Calculated properties

According to LDA, monoclinic Fe6CoNiB8 (C2, no. 5) has a mean density of states in a window of roughly ±0.4 eV centred on E_F of 0.583 states/eV per atom, a spin polarisation in the vicinity of the Fermi level of -50.75 % and a maximum local spin moment of 1.473 μ_B.
According to GGA-PBEsol, In_Ir in tetragonal IrO2 (P4_2/mnm, no. 136) (site fraction 1/8) has a mean density of states in a window of roughly ±0.4 eV centred on E_F of 0.472 states/eV per atom.
At the GGA-PBEsol level, Vac_Ti⁰ (site 2 of 2) in orthorhombic ZrTi3Si8 (Amm2, no. 38) (36-atom host supercell) shows a mean density of states in a window of roughly ±0.4 eV centred on E_F of 0.263 states/eV per atom.
At the rSCAN level, triclinic TaNb2WO8 (P-1, no. 2) shows a mean density of states in a window of roughly ±0.4 eV centred on E_F of 0.430 states/eV per atom.
At the GGA-PBEsol level, orthorhombic Lu2LaIn5Ga4 (Pmm2, no. 25) shows a mean density of states in a window of roughly ±0.4 eV centred on E_F of 0.428 states/eV per atom.
According to TPSS, Mo_Fe (site 3 of 3) in hexagonal Fe7Ru (P-6m2, no. 187) (site fraction 1/21) (remark: doubtful) has a mean density of states in a window of roughly ±0.4 eV centred on E_F of 1.236 states/eV per atom.
According to AM05, tetragonal KCu4Se3 (P4/mmm, no. 123) has a mean density of states in a window of roughly ±0.4 eV centred on E_F of 0.477 states/eV per atom.
According to GGA-PBEsol, Ti3NbAl2C2 (P3m1) has a mean density of states in a window of roughly ±0.4 eV centred on E_F of 0.377 states/eV per atom.